Relaxed structures from a DFT study of an N vacancy near the interface of Si3N4 on GaN(1-100)

They can include metastable forms and reference structures, such as a clean host or a free molecule. Learned potentials proposed many of the starting structures, and made any amorphous part.

A periodic cell (Ga80H18N149Si50, charge +2, net moment 1 μB), relaxed in HSE06:
297
Lattice="12.7344 0 0 0 10.3688 0 -0.7444 -0.0573 24.4299" pbc="T T T"
H 7.767 9.951 0.009
Ga 4.714 2.497 0.294
Ga 10.979 2.446 0.549
Ga 7.803 2.606 0.503
Ga 1.532 2.492 0.648
N 1.475 9.594 0.614
N 1.421 4.56 0.673
N 10.883 9.698 0.685
N 10.892 4.467 0.77
N 7.709 4.624 0.776
Ga 4.603 7.595 0.786
N 4.795 9.602 0.818
Ga 1.337 7.678 0.885
Ga 10.894 7.734 0.941
Ga 7.769 7.762 1.043
N 7.812 9.694 0.991
N 12.593 1.923 1.537
N 6.24 2.02 1.538
N 9.373 1.97 1.546
Ga 12.593 10.336 1.524
N 3.171 1.943 1.554
Ga 3.11 10.324 1.623
Ga 12.53 5.135 1.688
Ga 2.999 5.178 1.699
N 2.973 7.106 1.726
Ga 9.403 0.033 1.754
Ga 6.227 0.067 1.776
Ga 9.344 5.149 1.789
Ga 6.11 5.174 1.791
N 6.142 7.094 1.826
N 12.487 7.093 1.813
N 9.346 7.089 1.888
Ga 12.564 2.543 3.436
Ga 3.062 2.552 3.433
N 12.562 9.717 3.406
Ga 6.201 2.576 3.45
Ga 9.374 2.564 3.468
N 2.994 4.505 3.501
N 12.54 4.496 3.502
N 3.019 9.714 3.455
N 6.171 4.511 3.572
N 9.349 4.503 3.572
Ga 2.991 7.756 3.559
Ga 6.146 7.778 3.624
Ga 12.53 7.758 3.603
N 6.194 9.736 3.569
N 9.393 9.723 3.553
Ga 9.358 7.763 3.669
Ga 4.585 -0.008 4.447
N 1.438 1.93 4.353
N 4.621 1.938 4.404
N 7.786 1.939 4.397
N 10.977 1.929 4.383
Ga 1.394 5.146 4.439
Ga 1.413 10.349 4.375
Ga 11.002 10.349 4.427
Ga 7.791 -0.007 4.468
Ga 10.96 5.146 4.471
Ga 4.569 5.158 4.471
Ga 7.762 5.166 4.495
N 1.402 7.105 4.461
N 4.557 7.113 4.49
N 7.742 7.119 4.512
N 10.956 7.101 4.52
Ga 1.413 2.556 6.233
N 1.4 9.702 6.214
Ga 4.595 2.572 6.265
Ga 7.771 2.568 6.269
Ga 10.963 2.553 6.261
N 1.4 4.509 6.267
N 4.574 4.522 6.292
N 7.751 4.515 6.306
N 10.943 4.503 6.295
Ga 1.393 7.744 6.296
Ga 10.941 7.74 6.341
Ga 4.564 7.755 6.322
Ga 7.744 7.754 6.34
N 4.567 9.71 6.262
N 7.773 9.708 6.274
N 10.978 9.698 6.255
Ga 6.17 -0.013 7.164
N -0.171 1.915 7.18
N 2.996 1.932 7.179
N 6.179 1.941 7.202
N 9.369 1.922 7.182
Ga -0.193 5.133 7.207
Ga 9.342 5.142 7.229
Ga 2.984 5.154 7.217
Ga 6.161 5.16 7.234
N -0.194 7.09 7.209
N 2.973 7.107 7.215
N 6.151 7.114 7.237
N 9.335 7.096 7.229
Ga -0.169 10.33 7.184
Ga 2.972 10.346 7.174
Ga 9.377 10.337 7.167
Ga -0.178 2.529 9.046
Ga 9.359 2.548 9.042
Ga 2.994 2.578 9.031
N -0.199 4.481 9.036
Ga -0.226 7.722 9.036
Ga 2.964 7.752 9.04
N -0.169 9.678 9.017
N 2.971 9.708 9.003
N 6.162 9.722 8.97
N 9.356 9.677 8.973
Ga 6.175 2.588 9.063
N 2.992 4.526 9.055
N 6.155 4.531 9.065
N 9.306 4.496 9.061
Ga 9.3 7.723 9.066
Ga 6.144 7.767 9.07
Ga 4.577 0.026 9.866
Ga 7.768 -0.022 9.863
Ga 10.92 5.09 9.945
N 10.905 7.043 9.925
N 1.364 7.087 9.94
Ga 10.946 10.285 9.899
N 1.431 1.903 9.989
N 7.774 1.941 9.988
N 10.959 1.871 9.96
N 4.565 1.986 10.003
Ga 1.387 5.127 9.961
Ga 4.583 5.17 10.01
Ga 7.721 5.151 10.035
N 4.544 7.122 9.975
N 7.706 7.102 10.024
Ga 1.408 10.317 9.985
N 7.759 9.679 11.63
N 4.615 9.773 11.641
N 10.894 4.394 11.748
Ga 10.836 7.641 11.743
Ga 1.298 7.73 11.74
N 10.946 9.582 11.681
Ga 1.458 2.519 11.829
Ga 10.97 2.451 11.815
Ga 7.798 2.589 11.848
N 1.403 4.463 11.786
Ga 4.482 7.817 11.77
N 1.435 9.687 11.85
Ga 4.569 2.663 11.863
N 7.654 4.543 11.899
N 4.6 4.611 11.879
Ga 7.651 7.758 11.875
Ga 6.229 0.044 12.533
N 6.175 1.963 12.64
N -0.301 6.959 12.624
Ga 9.357 10.138 12.61
N -0.101 1.846 12.741
Ga -0.242 4.959 12.692
N 9.271 6.939 12.742
N 2.85 7.097 12.706
Ga -0.231 10.241 12.732
N 9.379 1.726 12.786
Ga 9.326 4.953 12.776
Ga 2.938 5.161 12.758
Ga 3.135 10.329 12.754
N 5.998 7.367 12.924
N 3.036 1.923 12.981
Ga 6.11 5.292 13.01
H 6.171 2.139 13.643
N 3.828 9.167 14.142
H 11.972 9.874 14.129
Si 2.656 7.983 14.221
N 8.952 9.195 14.201
N -0.35 4.037 14.335
Si -0.312 7.423 14.284
Si 5.443 8.555 14.323
Si -0.127 2.378 14.436
N 9.267 3.863 14.364
N 3.151 4.339 14.418
Si 9.272 7.54 14.408
N 6.363 9.965 14.365
Si 9.57 2.179 14.502
Si 2.905 2.655 14.638
N 1.042 8.445 14.626
N 10.867 7.508 14.944
N 5.989 4.99 14.971
N 11.155 1.768 15.121
Si 7.865 10.028 15.182
N 1.386 2.137 15.377
N 0.254 6.284 15.417
N 8.403 6.316 15.438
H 11.163 0.829 15.499
Si 4.453 4.424 15.518
N 8.567 1.215 15.637
N 2.853 7.143 15.688
N 5.561 7.574 15.724
N 4.266 2.663 15.83
Si 9.131 4.677 15.829
Si -0.422 4.827 15.818
H 10.918 7.28 15.927
Si 6.746 6.298 15.952
Si 1.248 7.432 16.087
H 7.298 3.479 16.372
N 10.719 4.862 16.503
H 6.711 8.739 16.637
N 7.674 9.052 16.56
Si 4.185 7.122 16.655
N 2.18 0.091 16.918
N 8.185 3.55 16.872
N 4.233 5.381 16.997
Si 1.558 1.737 17.096
H 1.511 4.844 17.089
N 0.57 4.484 17.198
Si 8.597 1.871 17.287
Si 4.377 2.246 17.488
N 0.773 7.98 17.592
H 9.84 9.747 17.742
N 6.627 6.241 17.783
Si 1.001 9.685 17.864
Si 8.435 9.462 18.001
N 12.011 9.915 17.958
N 4.734 0.612 18.063
N 2.787 2.503 18.105
Si 10.792 5.338 18.109
N 3.85 8.113 18.058
Si 3.4 9.847 18.089
N 0.178 1.981 18.233
Si 5.391 5.113 18.193
N 10.04 2.092 18.284
N 10.836 7.037 18.32
N 7.667 0.675 18.353
N 5.483 3.329 18.378
Si 12.045 8.187 18.474
Si 11.454 1.031 18.687
Si 0.268 3.685 18.663
H 2.601 6.006 18.929
N 9.261 5.126 18.971
N 8.315 8.05 19.011
Si 6.14 0.342 19.09
N 11.495 4.205 19.219
Si 6.682 7.461 19.218
N 2.068 9.794 19.253
Si 9.901 3.504 19.387
Si 9.452 6.844 19.356
Si 3.51 7.039 19.404
N 5.995 9.043 19.552
N 5.08 6.157 19.685
Si 2.612 2.901 19.77
N 1.458 4.184 19.827
H 7.477 4.283 19.782
Si 5.544 2.983 20.078
N -0.168 8.332 20.089
H 5.202 8.986 20.185
N 11.066 0.479 20.369
N 5.852 1.358 20.54
Si 1.482 8.818 20.51
H 2.019 0.82 20.56
N 4.032 3.642 20.556
N 6.884 4.089 20.604
N 2.879 7.791 20.808
N 2.018 1.777 20.877
N 9.367 2.831 20.919
H 12.087 3.297 20.925
N 9.847 6.859 21.013
Si 5.9 5.568 21.133
N 6.955 7.014 21.081
H 10.498 6.092 21.2
H 7.928 6.687 21.225
Si 11.91 9.528 21.16
Si 1.835 4.876 21.35
N 3.587 4.678 21.462
Si 10.582 1.72 21.559
N 12.056 2.554 21.617
N 0.761 9.715 21.804
Si 8.023 3.283 21.944
Si 0.952 2.249 22.125
Si 5.859 1.039 22.307
N 1.328 6.258 22.259
Si 9.843 7.832 22.397
H 11.631 3.909 22.472
Si 2.667 7.36 22.497
N 11.01 9.075 22.517
N 1.321 3.843 22.597
Si 6.985 8.311 22.557
N 8.556 9.023 22.629
N 5.773 9.574 22.648
N 5.763 4.918 22.695
N 7.079 2.155 22.912
N 8.507 4.629 22.918
N 11.55 4.855 22.885
N 10.106 1.33 23.19
Si 4.112 4.817 23.189
N 2.732 9.011 23.162
N 4.415 1.19 23.269
Si 0.46 5.127 23.395
Si 1.261 10.014 23.393
Si 9.869 10.03 23.396
N 1.045 1.325 23.536
Si 4.209 9.874 23.528
Si 10.053 5.165 23.615
N 3.693 6.492 23.559
Si 7.091 5.381 23.666
N 9.954 6.829 23.734
N 6.945 7.075 23.72
H 0.193 6.809 24.001

A periodic cell (Ga80H18N149Si50, charge +1), relaxed in HSE06:
297
Lattice="12.7344 0 0 0 10.3688 0 -0.7444 -0.0573 24.4299" pbc="T T T"
Ga 4.682 2.148 0.446
Ga 7.787 2.593 0.44
Ga 10.937 2.44 0.521
Ga 1.467 2.53 0.65
N 1.422 9.618 0.618
N 1.317 4.586 0.706
N 7.668 4.609 0.704
N 10.845 9.693 0.69
N 10.824 4.46 0.757
N 4.734 9.706 0.844
Ga 1.258 7.704 0.905
Ga 10.833 7.729 0.928
Ga 4.547 7.761 0.947
Ga 7.726 7.719 0.953
N 7.776 9.655 0.969
N 12.549 1.932 1.549
N 9.332 1.956 1.537
Ga 12.533 10.345 1.524
N 3.103 1.935 1.593
N 6.25 1.985 1.565
Ga 3.008 10.315 1.647
Ga 9.359 0.018 1.735
Ga 9.276 5.142 1.747
Ga 2.88 5.21 1.666
Ga 6.099 5.171 1.697
Ga 12.431 5.151 1.699
Ga 6.236 0.025 1.806
N 2.902 7.129 1.77
N 6.104 7.095 1.841
N 12.413 7.107 1.848
N 9.28 7.079 1.877
Ga 12.519 2.548 3.436
Ga 9.338 2.561 3.445
N 12.526 9.727 3.42
Ga 3.025 2.564 3.457
Ga 6.176 2.579 3.456
N 2.967 4.52 3.462
N 6.12 4.519 3.502
N 9.302 4.501 3.548
N 12.491 4.501 3.513
N 2.976 9.715 3.48
N 9.354 9.721 3.549
Ga 2.934 7.757 3.602
Ga 6.131 7.76 3.639
Ga 9.311 7.758 3.65
Ga 12.474 7.768 3.623
N 6.166 9.721 3.593
Ga 1.368 -0.011 4.391
N 1.401 1.942 4.362
N 4.592 1.942 4.407
N 7.755 1.941 4.402
N 10.936 1.932 4.387
Ga 1.351 5.151 4.432
Ga 4.539 5.166 4.449
Ga 10.96 10.352 4.428
Ga 4.553 -0.008 4.453
Ga 7.767 -0.007 4.478
Ga 10.906 5.148 4.468
Ga 7.72 5.16 4.47
N 1.348 7.107 4.487
N 4.522 7.117 4.499
N 7.712 7.109 4.529
N 10.9 7.104 4.531
Ga 1.386 2.562 6.243
N 1.374 9.708 6.228
Ga 4.573 2.576 6.272
Ga 7.749 2.57 6.272
Ga 10.934 2.557 6.261
N 1.379 4.515 6.262
N 4.552 4.527 6.275
N 7.72 4.517 6.29
N 10.911 4.507 6.295
Ga 1.359 7.748 6.316
Ga 10.905 7.743 6.349
Ga 4.541 7.759 6.333
N 4.544 9.715 6.27
N 7.752 9.708 6.284
N 10.951 9.702 6.261
Ga 7.722 7.753 6.351
Ga 6.15 -0.011 7.172
N -0.198 1.921 7.184
N 2.974 1.938 7.183
N 6.157 1.944 7.207
N 9.344 1.926 7.189
Ga -0.22 5.138 7.207
Ga 9.312 5.143 7.232
Ga 2.964 5.159 7.215
Ga 6.139 5.163 7.232
N 2.948 7.113 7.224
N 6.127 7.117 7.246
N 9.307 7.097 7.246
N 12.507 7.094 7.221
Ga -0.197 10.335 7.194
Ga 9.355 10.34 7.178
Ga 2.949 10.351 7.184
Ga 2.982 2.584 9.039
N -0.21 4.486 9.035
N -0.181 9.682 9.024
N 2.96 9.712 9.01
N 6.152 9.725 8.976
N 9.345 9.68 8.983
Ga -0.191 2.534 9.053
Ga 6.164 2.592 9.071
Ga 9.346 2.552 9.052
N 2.983 4.532 9.053
N 6.145 4.535 9.063
N 9.294 4.5 9.064
Ga -0.243 7.725 9.051
Ga 9.286 7.725 9.083
Ga 2.951 7.756 9.054
Ga 6.133 7.769 9.083
Ga 4.567 0.032 9.875
Ga 7.757 -0.019 9.875
N 10.891 7.046 9.941
N 1.351 7.092 9.948
Ga 10.936 10.288 9.912
N 1.418 1.908 9.991
N 7.762 1.945 9.995
N 10.948 1.875 9.967
N 4.554 1.991 10.007
Ga 1.377 5.132 9.967
Ga 10.911 5.093 9.955
Ga 4.576 5.175 10.02
Ga 7.71 5.154 10.048
N 4.534 7.127 9.984
N 7.695 7.105 10.039
Ga 1.397 10.321 9.996
N 7.76 9.682 11.639
N 4.616 9.777 11.643
N 10.949 9.584 11.689
Ga 1.46 2.522 11.839
Ga 10.976 2.456 11.829
N 10.903 4.398 11.755
N 1.407 4.466 11.787
Ga 10.835 7.642 11.767
Ga 1.297 7.733 11.757
Ga 4.487 7.821 11.788
Ga 7.8 2.593 11.861
Ga 4.567 2.669 11.875
N 7.66 4.545 11.907
N 4.61 4.615 11.882
Ga 7.655 7.761 11.9
N 1.435 9.69 11.855
Ga 6.227 0.043 12.545
N 6.175 1.964 12.647
N -0.299 6.96 12.637
Ga 9.361 10.144 12.619
Ga -0.234 4.96 12.711
N 2.856 7.098 12.704
Ga -0.227 10.244 12.749
N 9.384 1.734 12.787
N -0.095 1.849 12.752
Ga 9.333 4.957 12.79
Ga 2.945 5.164 12.764
N 9.272 6.939 12.766
Ga 3.139 10.33 12.768
N 6.003 7.368 12.935
N 3.035 1.926 12.98
Ga 6.122 5.298 13.041
H 6.167 2.14 13.651
N 3.848 9.16 14.138
H 11.971 9.868 14.139
Si 2.676 7.977 14.229
N 8.967 9.195 14.202
Si -0.295 7.42 14.303
N 9.304 3.879 14.372
N -0.306 4.044 14.353
N 3.174 4.345 14.414
Si 9.281 7.539 14.443
Si 5.461 8.549 14.352
N 6.376 9.965 14.371
Si 9.585 2.19 14.507
Si -0.104 2.383 14.458
Si 2.913 2.663 14.648
N 1.063 8.446 14.617
N 6.021 4.995 14.99
N 10.883 7.505 14.965
N 11.17 1.774 15.12
Si 7.883 10.037 15.181
N 1.402 2.148 15.396
N 0.287 6.289 15.43
H 11.176 0.849 15.531
Si 4.479 4.422 15.524
N 8.425 6.316 15.49
N 8.588 1.225 15.623
N 2.881 7.147 15.692
N 4.27 2.654 15.809
N 5.581 7.574 15.754
Si 9.181 4.679 15.855
Si -0.362 4.824 15.851
H 10.94 7.263 15.945
Si 6.763 6.302 16.026
Si 1.279 7.447 16.095
H 7.33 3.516 16.456
N 10.777 4.849 16.517
N 7.702 9.038 16.541
Si 4.202 7.115 16.689
H 6.73 8.777 16.67
N 2.225 0.111 16.902
N 8.254 3.555 16.882
N 4.269 5.372 16.986
Si 1.616 1.757 17.134
H 1.574 4.875 17.126
N 0.637 4.504 17.241
Si 8.652 1.877 17.286
Si 4.418 2.24 17.469
N 0.798 8.025 17.573
H 9.913 9.776 17.591
N 6.614 6.254 17.894
Si 8.534 9.463 17.943
Si 1.035 9.724 17.858
N 12.042 9.946 17.948
N 4.778 0.601 18.033
N 2.844 2.521 18.14
Si 10.869 5.333 18.126
N 3.846 8.099 18.079
Si 3.427 9.843 18.097
N 5.617 3.287 18.242
Si 5.377 5.089 18.244
N 7.738 0.662 18.296
N 0.237 1.996 18.269
N 10.096 2.109 18.279
N 10.915 7.026 18.315
Si 12.083 8.212 18.467
Si 11.499 1.05 18.703
Si 0.367 3.694 18.723
H 2.335 6.183 18.856
Si 6.212 0.267 19.01
N 9.337 5.127 18.977
N 8.466 8.072 18.959
N 11.573 4.207 19.248
N 2.091 9.848 19.24
Si 6.864 7.502 19.261
Si 9.956 3.512 19.404
Si 9.541 6.835 19.386
Si 3.42 6.995 19.399
N 6.047 8.998 19.399
N 4.766 5.848 19.703
Si 5.785 2.762 19.903
Si 2.753 2.881 19.853
N 1.567 4.167 19.922
H 7.489 4.351 19.901
N -0.15 8.371 20.079
H 5.326 8.921 20.109
N 11.055 0.471 20.365
N 6.023 1.168 20.5
N 4.306 3.259 20.513
Si 1.479 8.923 20.51
N 6.936 3.847 20.599
N 2.815 7.824 20.805
N 9.44 2.826 20.93
H 12.072 3.332 20.944
N 2.092 1.809 20.985
N 9.973 6.878 21.011
N 6.888 7.21 20.993
Si 4.794 4.791 21.096
H 10.686 6.176 21.213
Si 11.874 9.514 21.163
H 2.705 1.077 21.308
H 7.077 6.259 21.273
Si 1.758 4.97 21.462
Si 10.614 1.71 21.558
N -0.646 2.547 21.587
N 0.698 9.777 21.807
Si 8.018 3.226 21.876
N 3.365 5.246 21.867
Si 0.957 2.315 22.149
Si 5.901 0.986 22.271
N 1.161 6.373 22.358
Si 9.788 7.824 22.383
Si 6.949 8.249 22.426
H 11.58 3.896 22.481
Si 2.605 7.432 22.484
N 10.977 9.062 22.527
N 8.515 9.023 22.647
N 1.241 3.909 22.673
N 5.584 4.833 22.692
N 5.747 9.564 22.653
N 7.104 2.095 22.904
N 8.447 4.588 22.871
N 11.465 4.836 22.89
N 2.677 9.151 23.11
N 10.126 1.32 23.196
N 4.42 1.203 23.254
Si 0.344 5.187 23.427
Si 4.099 5.333 23.408
Si 9.831 10.018 23.382
Si 1.214 10.072 23.38
Si 7 5.329 23.529
Si 4.188 9.869 23.499
N 1.044 1.383 23.563
Si 9.957 5.156 23.584
N 6.887 7.022 23.643
N 9.89 6.818 23.732
N 3.73 6.936 23.697
H 0.031 6.828 24.073
H 6.971 9.855 24.415

A periodic cell (Ga80H18N149Si50, net moment 1 μB), relaxed in HSE06:
297
Lattice="12.7344 0 0 0 10.3688 0 -0.7444 -0.0573 24.4299" pbc="T T T"
Ga 4.659 2.45 0.27
Ga 7.753 2.603 0.443
Ga 10.933 2.445 0.53
N 1.441 9.612 0.63
Ga 1.498 2.519 0.655
N 1.35 4.586 0.711
N 7.608 4.624 0.71
N 10.846 9.692 0.694
N 10.807 4.464 0.772
N 4.736 9.663 0.831
Ga 1.281 7.7 0.919
Ga 4.52 7.712 0.935
Ga 10.832 7.724 0.928
Ga 7.703 7.735 0.952
N 7.762 9.677 0.963
N 12.551 1.935 1.541
N 6.201 2.025 1.527
N 9.322 1.966 1.535
Ga 12.549 10.346 1.513
N 3.124 1.965 1.588
Ga 3.053 10.357 1.634
Ga 9.349 0.025 1.726
Ga 2.95 5.226 1.703
Ga 9.239 5.151 1.738
Ga 12.447 5.151 1.689
Ga 6.199 0.076 1.764
Ga 6.034 5.196 1.76
N 2.882 7.15 1.831
N 12.413 7.107 1.843
N 6.107 7.122 1.856
N 9.269 7.09 1.868
Ga 3.025 2.58 3.442
Ga 6.163 2.595 3.427
Ga 9.33 2.575 3.437
Ga 12.521 2.558 3.428
N 12.526 9.736 3.418
N 2.949 4.53 3.517
N 9.293 4.516 3.548
N 12.488 4.511 3.514
N 2.98 9.744 3.484
N 9.35 9.733 3.545
N 6.128 4.531 3.561
Ga 2.929 7.788 3.623
Ga 6.123 7.795 3.635
Ga 9.303 7.77 3.64
Ga 12.475 7.776 3.615
N 6.16 9.756 3.575
Ga 1.371 0.005 4.383
Ga 4.554 0.016 4.449
Ga 10.958 -0.005 4.415
N 10.931 1.946 4.382
N 1.395 1.955 4.366
N 4.59 1.962 4.413
N 7.748 1.958 4.395
Ga 1.345 5.165 4.441
Ga 7.758 0.011 4.462
Ga 4.532 5.181 4.466
Ga 7.718 5.178 4.482
Ga 10.901 5.16 4.455
N 1.337 7.124 4.505
N 4.523 7.137 4.514
N 7.708 7.131 4.533
N 10.895 7.117 4.527
Ga 1.382 2.577 6.236
N 1.371 9.724 6.231
Ga 4.57 2.594 6.264
Ga 7.743 2.586 6.26
Ga 10.93 2.571 6.251
N 1.368 4.529 6.279
N 4.548 4.544 6.299
N 7.723 4.533 6.306
N 10.907 4.522 6.293
Ga 1.352 7.764 6.321
Ga 4.54 7.776 6.336
Ga 7.72 7.771 6.346
Ga 10.902 7.756 6.34
N 4.543 9.732 6.274
N 7.748 9.726 6.279
N 10.948 9.716 6.257
Ga 2.947 -0.002 7.179
Ga 6.148 0.006 7.167
Ga 9.351 -0.014 7.169
N -0.204 1.935 7.185
N 9.34 1.94 7.187
N 2.97 1.954 7.185
N 6.155 1.96 7.208
Ga 2.957 5.174 7.219
Ga 6.137 5.179 7.235
Ga 9.312 5.158 7.231
Ga 12.507 5.151 7.207
N 2.944 7.128 7.231
N 9.305 7.112 7.248
N 12.498 7.108 7.227
Ga -0.2 10.35 7.187
N 6.127 7.133 7.253
Ga -0.196 2.547 9.048
Ga 2.978 2.597 9.034
Ga 9.343 2.565 9.045
N -0.217 4.499 9.04
Ga -0.249 7.738 9.05
N -0.185 9.695 9.024
N 2.957 9.726 9.011
N 6.15 9.74 8.977
N 9.342 9.694 8.98
Ga 6.161 2.606 9.066
N 2.979 4.545 9.062
N 6.144 4.549 9.07
N 9.293 4.513 9.068
Ga 9.284 7.739 9.079
Ga 2.948 7.77 9.053
Ga 6.131 7.784 9.082
Ga 4.564 0.045 9.872
Ga 7.755 -0.006 9.872
N 10.887 7.059 9.945
Ga 10.932 10.301 9.908
N 1.414 1.92 9.991
N 10.944 1.887 9.968
N 4.552 2.004 10.006
N 7.76 1.957 9.995
Ga 1.372 5.144 9.968
Ga 10.907 5.105 9.956
Ga 4.573 5.187 10.019
Ga 7.709 5.166 10.047
N 1.346 7.105 9.951
N 4.531 7.14 9.985
N 7.694 7.118 10.041
Ga 1.394 10.334 9.992
N 7.758 9.694 11.637
N 4.614 9.788 11.643
N 10.946 9.595 11.687
Ga 1.457 2.531 11.836
Ga 10.972 2.465 11.827
N 10.899 4.407 11.758
N 1.403 4.476 11.789
Ga 1.293 7.742 11.756
Ga 10.832 7.652 11.767
Ga 4.484 7.832 11.785
Ga 7.797 2.603 11.858
Ga 4.565 2.678 11.871
N 4.607 4.625 11.883
N 7.659 4.555 11.908
Ga 7.653 7.771 11.898
N 1.432 9.699 11.854
Ga 6.225 0.054 12.544
N 6.172 1.975 12.646
N -0.302 6.969 12.64
Ga 9.358 10.152 12.618
N -0.098 1.856 12.75
Ga -0.237 4.968 12.712
N 2.853 7.106 12.704
Ga -0.231 10.252 12.744
Ga 3.136 -0.031 12.765
N 9.381 1.742 12.788
Ga 9.331 4.964 12.793
Ga 2.942 5.172 12.764
N 9.271 6.947 12.766
N 6.001 7.377 12.931
N 3.033 1.933 12.976
Ga 6.12 5.306 13.036
H 6.164 2.152 13.65
N 3.845 9.167 14.137
H 11.973 9.873 14.136
Si 2.672 7.983 14.229
N 8.965 9.2 14.2
Si -0.297 7.426 14.307
Si 5.458 8.555 14.347
N 9.301 3.882 14.372
N -0.309 4.045 14.351
N 3.171 4.347 14.412
Si 9.28 7.544 14.443
N 6.374 9.972 14.369
Si 9.583 2.193 14.508
Si -0.104 2.385 14.456
Si 2.912 2.665 14.646
N 1.061 8.45 14.623
N 6.022 4.997 14.982
N 10.881 7.514 14.969
N 11.169 1.777 15.118
Si 7.88 10.04 15.182
N 1.403 2.14 15.391
N 0.284 6.29 15.43
H 11.174 0.856 15.538
Si 4.481 4.421 15.517
N 8.425 6.318 15.482
N 8.588 1.227 15.625
N 2.879 7.142 15.685
N 5.58 7.574 15.743
N 4.273 2.654 15.801
Si -0.368 4.825 15.849
Si 9.178 4.68 15.856
Si 6.764 6.304 16.02
H 10.937 7.275 15.95
Si 1.279 7.444 16.1
H 7.331 3.51 16.458
N 10.773 4.85 16.517
N 7.699 9.038 16.538
Si 4.202 7.112 16.679
H 6.726 8.783 16.669
N 2.215 0.096 16.91
N 8.256 3.552 16.882
N 4.273 5.371 16.976
Si 1.614 1.739 17.131
H 1.568 4.853 17.121
N 0.629 4.486 17.228
Si 8.653 1.873 17.295
Si 4.421 2.235 17.464
N 0.802 8.007 17.583
H 9.908 9.773 17.587
N 6.624 6.25 17.873
Si 8.531 9.458 17.945
Si 1.039 9.707 17.883
N 4.781 0.593 18.014
N 12.044 9.925 17.96
N 2.844 2.509 18.129
Si 10.864 5.323 18.131
N 3.849 8.098 18.062
Si 3.43 9.837 18.097
N 5.611 3.286 18.241
Si 5.386 5.087 18.231
N 7.735 0.657 18.297
N 0.231 1.974 18.258
N 10.094 2.097 18.29
N 10.919 7.015 18.324
Si 12.092 8.194 18.489
Si 11.496 1.027 18.714
Si 0.353 3.668 18.706
H 2.36 6.16 18.829
Si 6.203 0.269 19.012
N 9.337 5.119 18.984
N 8.465 8.062 18.95
N 11.571 4.194 19.243
Si 6.86 7.494 19.262
N 2.106 9.823 19.252
Si 9.96 3.503 19.421
Si 9.541 6.83 19.393
Si 3.424 6.997 19.382
N 6.046 8.995 19.402
N 4.795 5.884 19.676
Si 2.757 2.875 19.844
Si 5.778 2.78 19.916
N 1.546 4.133 19.893
H 7.526 4.316 19.876
N -0.126 8.36 20.093
H 5.352 8.922 20.14
N 11.065 0.452 20.374
N 5.987 1.173 20.489
N 4.296 3.314 20.503
Si 1.514 8.897 20.542
N 6.969 3.826 20.579
N 2.834 7.787 20.808
N 2.143 1.79 20.991
N 9.461 2.827 20.953
H -0.626 3.313 20.977
N 9.987 6.876 21.012
N 6.911 7.201 20.99
Si 4.766 4.86 21.082
H 10.706 6.178 21.209
Si 11.905 9.505 21.18
H 7.117 6.253 21.268
H 2.833 1.165 21.383
Si 1.708 4.937 21.421
Si 10.63 1.698 21.57
N -0.611 2.504 21.587
N 3.313 5.319 21.812
N 0.732 9.765 21.821
Si 8.013 3.222 21.886
Si 0.993 2.266 22.159
Si 5.881 0.97 22.269
N 1.085 6.328 22.292
Si 9.804 7.819 22.389
Si 6.958 8.245 22.427
H 11.567 3.845 22.519
Si 2.648 7.211 22.468
N 10.994 9.057 22.536
N 8.531 9.013 22.647
N 5.755 9.544 22.638
N 1.257 3.876 22.663
N 5.543 4.832 22.656
N 7.092 2.086 22.897
N 8.416 4.589 22.887
N 11.455 4.785 22.918
N 2.713 9.011 23.13
N 4.406 1.171 23.224
N 10.134 1.313 23.202
Si 3.977 5.003 23.436
Si 0.348 5.151 23.426
Si 1.271 10.009 23.397
Si 9.841 10.011 23.388
Si 6.937 5.328 23.526
Si 4.181 9.845 23.496
N 1.102 1.34 23.571
Si 9.939 5.142 23.594
N 6.864 7.025 23.64
N 9.905 6.808 23.73
N 3.558 6.621 23.837
H 0.104 6.827 24.07
H 6.969 9.872 24.407
